First-principles data

scandium trialuminide [#221], Al self-interstitial (Al_i) / r2SCAN + transition-state theory with r2SCAN vibrations (remark: this method missed its lab check on diffusion in compounds; the barrier is too low for transition-state theory; no saddle was resolved above the path's highest minimum; the saddle point is unconfirmed) / log10 of the defect diffusion coefficient in cm²/s at 300 °C -4.3
extra O atom at an interstitial site near the amorphous HfO2/amorphous InGaZn4O7 interface, 0.5 Å into the amorphous InGaZn4O7 from interface 1, bonded to 1 Ga + 1 Hf + 1 O at charge 0, bonded to 1 Ga + 1 Hf + 2 Zn at charge -2 / TASK (remark: one site in one model; the glass itself may hold the carrier; the same calculation in HSE06 missed its lab check) / ε(0/-2) − E_VBM, a-InGaZn4O7 0.91 eV
gas-phase dissociation Ta(NEt)Cl3⁺ → TaCl3 + NEt⁺ (rearranged) / ωB97M-V//ωB97X-D3(BJ) (remark: not checked against measurements; a ground state's spin is unsure; spin-contaminated) / energy change on dissociation at 0 K 3.62 eV
gas-phase reaction FeCpH(CO)2 → FeCp(CO)2 + H / a collision-limit estimate on r2SCAN-D4//PBE0-D3(BJ) (remark: not checked against measurements) / upper bound on log10(k∞/s⁻¹) at 200 °C -12.3 / upper bound on log10(k∞/s⁻¹) at 300 °C -7.1 / upper bound on log10(k∞/s⁻¹) at 400 °C -3.5
W substituting for one Si atom in the top layer of the Co/Si-terminated CoSi2(110) surface, W moves off-site on relaxation / r2SCAN+rVV10 on rescaled rev-vdW-DF2 geometries (remark: the same calculation in rev-vdW-DF2 missed its lab check on pure metals) / substitutional energy of W at the Si site (μ_W and μ_Si from the pure solids) 1.96 eV / segregation energy E_seg with respect to the same type of site at a depth of 3.8 Å (negative if this site is favoured) 0.80 eV
clean m-HfO2(-111), O atom (bonded to C, and to Hf of the surface; one of 2 alike) of intact adsorbed CO2, adsorbed at an areal density of 0.76/nm² / PBEsol ΔSCF on r2SCAN+rVV10 geometries (remark: its lab check passed, but had no case like this) / O 1s XPS peak position on a binding-energy scale zeroed at the adsorbate-free surface's vacuum level and calibrated with one measured line 536.78 eV / O 1s core-level shift with respect to the substrate line 1.13 eV
reaction of NH2OH with Si(OH)3(OSiH3) in water to give Si(OH)3(ONH2) and SiH3(OH), 1 M undissociated species in pure water, implicit solvent only / ωB97M-V/C-PCM//B3LYP-D4 (remark: checked against only a few measurements) / free energy of reaction ΔGr (T = 25 °C) 22.3 kJ/mol
Re(0001) with 8.6 F per nm² on its terrace, etch step *ReO3 + *F → ReO3F(g) (the Re is an adatom, and takes F from the terrace), 1.05 nm² cell / r2SCAN+rVV10 (remark: other bonds change too) / q_Bader(F, reacting atom) at the TS -0.67 e